- Mg4OsN4 in P-43m: PBEsol volume 12 Å³/atom